Formula  Symmetry  Theory  Result
Gd₆PoO₁₂  R-3, no. 148  r²SCAN  nearest-neighbour Po–O distance 2.06 Å; nearest-neighbour Gd–O distance 2.24 Å
YCo4Zn  F-43m  r²SCAN  smallest cobalt–cobalt separation d_min 2.45 Å; nearest-neighbour Co–Zn distance 2.87 Å; nearest-neighbour Y–Co distance 2.87 Å
CuAs₂Cl  R3m, no. 160  r²SCAN+rVV10  nearest-neighbour Cu–Cl distance 2.33 Å; smallest arsenic–arsenic separation d_min 2.51 Å
C₂₆H₂₈O₂S₄  P-1, no. 2  r²SCAN+rVV10  nearest-neighbour C–H distance 1.08 Å; nearest-neighbour C–O distance 1.21 Å; smallest carbon–carbon separation d_min 1.38 Å; nearest-neighbour C–S distance 1.72 Å
Pt₆HfY  P4/mmm, no. 123  r²SCAN  nearest-neighbour Hf–Pt distance 2.81 Å; smallest platinum–platinum separation d_min 2.81 Å; nearest-neighbour Y–Pt distance 2.86 Å
TlCr(SO4)2  P-3  r²SCAN+U  nearest-neighbour S–O distance 1.46 Å; nearest-neighbour Cr–O distance 1.98 Å; nearest-neighbour Tl–O distance 2.96 Å
AlZn₂Pt₄Y  R-3m, no. 166  r²SCAN  nearest-neighbour Pt–Al distance 2.44 Å; nearest-neighbour Pt–Zn distance 2.54 Å; nearest-neighbour Y–Pt distance 2.98 Å
Pu₃CoRb₂O₁₂  R-3m, no. 166  r²SCAN  nearest-neighbour Co–O distance 1.87 Å; nearest-neighbour Pu–O distance 1.91 Å; nearest-neighbour Rb–O distance 3.21 Å
CuNiSc₄  F-43m, no. 216  r²SCAN  nearest-neighbour Sc–Ni distance 2.61 Å; smallest copper–copper separation d_min 2.70 Å; nearest-neighbour Sc–Cu distance 2.84 Å
AlAu₆CuSr₂  C2/m, no. 12  r²SCAN  nearest-neighbour Au–Al distance 2.55 Å; nearest-neighbour Cu–Au distance 2.57 Å; nearest-neighbour Sr–Au distance 3.19 Å
Au₂Sr  P6/mmm, no. 191  r²SCAN  smallest gold–gold separation d_min 2.74 Å; nearest-neighbour Sr–Au distance 3.37 Å
PtIn3  Cmcm  r²SCAN  nearest-neighbour Pt–In distance 2.80 Å
SnMgAcH  P4/nmm, no. 129  r²SCAN  nearest-neighbour Ac–H distance 2.60 Å; nearest-neighbour Mg–Sn distance 2.93 Å
CrNa₅Cl₈  Cmmm, no. 65  r²SCAN+U+rVV10  nearest-neighbour Cr–Cl distance 2.37 Å; nearest-neighbour Na–Cl distance 2.71 Å
La2Pd2Cu  C2/m  r²SCAN  nearest-neighbour Pd–Cu distance 2.52 Å; nearest-neighbour La–Pd distance 3.06 Å; nearest-neighbour La–Cu distance 3.08 Å
Fe₂HfSc  P4/mmm, no. 123  r²SCAN  nearest-neighbour Hf–Fe distance 2.70 Å; nearest-neighbour Sc–Fe distance 2.84 Å